Calculated properties

1. In-Ga-Zn oxide (amorphous, 2:1:2 metal atomic ratio), O atom (bonded to 2 In and 2 Zn; to 2 In and 1 Zn without the defect; 2.98 Å from the defect) at an O vacancy with one H 3.2 Å away (charge -1; as H on metal; the missing O was bonded to 1 In, 1 Ga and 2 Zn; the metals nearest to the vacant site are Ga at 1.5 Å, In at 1.9 Å, Zn at 2.2 Å, In at 3.0 Å and In at 3.6 Å): r²SCAN (remark: not checked against measurements; a learned potential made the glass; metals trap two of the electrons, and in HSE06 such forms are almost never as stable as charge +1; without the cell's charged background, about 0.2 eV higher per unit of positive charge; with the core hole its sign may differ) initial-state O 1s core-level binding energy shift relative to the O average in the defect-free film -0.71 eV, initial-state ΔBE(O 1s) vs. the same atom without the defect -0.12 eV
2. tetragonal SnO2 (P42/mnm) doped with 5.7×10²⁰ cm⁻³ Br (1.04% of the O sites), periodically repeated neutral impurities of C2v symmetry, r2SCAN lattice of the pure host, spin-orbit coupling not included: r²SCAN (remark: the same calculation in HSE06 missed its lab check; another form is close in energy, and other methods may prefer it) EF relative to the VB edge 2.665 eV, absorption-edge blueshift 1.007 eV, electron optical mass 0.347 m0, unscreened plasma frequency 1.51 eV
3. trigonal SnS2 (tin disulfide) (space group P-3m1), 1T phase, [0001] uniaxial tensile loading, remaining stresses relaxed to zero: optB88-vdW σ_true (tension, ε = 13.4%) 1.46 GPa, σ_true (tension, ε = 15%) 1.43 GPa, σ_true (tension, ε = 17.5%) 1.41 GPa
4. bare wurtzite ZnO(10-10), ordered monolayer of the phosphonic acid C10H6F17O3P (R-PO(OH)2 → RPO3H* + H*, R = 1H,1H,2H,2H-perfluorodecyl, H* on a surface anion): optB88-vdW on rev-vdW-DF2 geometries (remark: this kind of calculation missed its lab check) most favourable monolayer density in terms of energy per molecule (of 1.99, 2.39 and 2.98) 2.98 molecules/nm²
5. cubic Al3Sc (scandium trialuminide) (space group Pm-3m), L1_2 structure, at 4 GPa hydrostatic pressure, uniaxial tension along [111], other stresses relaxed, stress and strain measured from the pressurized state: r²SCAN σ_true (tension, ε = 15%) 19.4 GPa
6. bare monoclinic ZrO2(-111), surface Zr atom (bonded to 6 O, and to Cl of the adsorbate; 1.3 Å below the adsorbate-free surface's top heavy atom; one of 3 alike) beside reacted SiMe2Cl2 (split into C2H6ClSi (on O and Zr) and Cl (on Zr)), coverage 0.75 per nm²: HSE06 ΔSCF on r2SCAN+rVV10 geometries (remark: its lab check passed, but had no case like this; other products may be lower; less sure for a transition metal in a compound) ΔEB(Zr 3d5/2) relative to the substrate line 0.08 eV
7. clean Si(100)-p(2×2) surface with asymmetric dimers, Cl atom (in Cl2Si; bonded to Si; one of 2 alike) of the adsorbed product of the step SiCl3* → SiCl2* + Cl* (earlier: Si2Cl6 dissociates at its bond to SiCl3; SiCl3 = trichlorosilyl), areal coverage of 0.85 per square nanometer: PBEsol ΔSCF on r2SCAN+rVV10 geometries (remark: its lab check passed, but had no case like this; the product may have lower forms) Cl 2p3/2 BE (vs. E_vac of the adsorbate-free surface, one-point calibration to experiment) 204.14 eV
8. wurtzite gallium nitride, S replacing N neighboring H in an interstitial position, net magnetization 0 μB (q = +2), 1 μB (q = +1): DD-r2SCAN (remark: one charge is never the lowest (negative U); the pair isn't bound at some charges) mass-weighted atomic displacement between the relaxed +2 and +1 charge states 2.56 amu^½ Å, largest shift in atomic position between the relaxed +2 and +1 charge states 0.31 Å
9. breaking of the Si-Ge bond in a cluster model of SiGe, SiF3-Ge(SiH3)3, on reaction with OH⁻ in the aqueous phase, plus 3 explicit H2O, etchant conc. 1 M, proceeding associatively: ωB97M-V/C-PCM//B3LYP-D4 (remark: this method missed its lab check; in ωB97M-V/SMD it lies below a neighboring minimum, so is no barrier from that side) ΔG(isolated reactants → H-transfer TS4) at 25 °C -66.6 kJ mol⁻¹, TS5 Gibbs free energy w.r.t. reactants at infinite separation (H transfer, 25 °C) -65.4 kJ mol⁻¹
10. cubic HfC (hafnium carbide) (space group Fm-3m), vacancy-assisted Cd migration, substitutional on the Hf site, paired with V_Hf: r²SCAN net atomic charge of Cd from Bader analysis, lowest-energy state 0.66 e, μ(Cd) in the lowest-energy state 0.03 μ_B, defect relaxation volume in the ground state 4.6 Å3, shortest Cd-C distance in the lowest-energy state 2.39 Å
11. tetragonal TiO2 (titanium dioxide) (space group I41/amd), anatase structure, uniaxial tension along [100], all other stress components relaxed: r²SCAN (remark: not checked against measurements; in r2SCAN an instability sets in before the peak) engineering strain corresponding to the ideal tensile strength 22.5 %
12. 4H-SiC (space group P63mc), Ti on Si's site next to interstitial N, 4H polytype, charge +2, Cs symmetry, local vibrational mode: the only one, mainly a stretch of C-N: PBEsol at r2SCAN's lattice ω_harm 1510 cm^-1